Task: estimate the HSE06 ΔSCF on r²SCAN geometries result for a Zn atom (neighbours O at 1.82, 1.84 and 2.01 Å; nearest metal Zn at 2.90 Å; 2.44 Å from the defect) at an O vacancy (charge +2; the missing O was bonded to 2 Ga and 2 Zn; nearest metals Zn at 2.1 Å, Ga at 2.3 Å, Ga at 2.4 Å, Zn at 2.4 Å and Ga at 2.9 Å) in low-density a-InGaZnO4 model with ρ = 5.53 g·cm⁻³ (remark: not checked against measurements; a learned potential made the glass; without the cell's charged background, about 0.2 eV higher per unit of positive charge).
Answer: Zn 2p core-level binding energy shift relative to the Zn average in the defect-free film 0.68 eV